First-principles data

compound, case, functional, remark, result
bare (110)-oriented niobium surface, "ordered monolayer of the carboxylic acid C11H5F17O2 (R-COOH → RCOO* + ½ H2, R = 1H,1H,2H,2H-perfluorodecyl)", r2SCAN+rVV10 on rev-vdW-DF2 geometries, "not checked against measurements; a small difference, which magnifies errors; at one density or more, a carboxylate has bent over, and binds through its carbon too", "incremental reaction energy per added molecule (2.61 → 3.26 nm⁻², negative if exothermic) -5.2 eV; incremental reaction energy per added molecule (3.26 → 3.72 nm⁻², negative if exothermic) -3.2 eV"
defect complex V_O + 2 H near the heterointerface of a monoclinic HfO2(001) film on amorphous SiO2, "d_int = 6.2 Å (in a-SiO2, from interface #1)", r²SCAN, one site in one model; its depth differs with its charge; not checked against measurements, "passivation energy gain relative to 2 free H atoms (positive = bound), for charge +1 both with and without the added atoms 4.40 eV"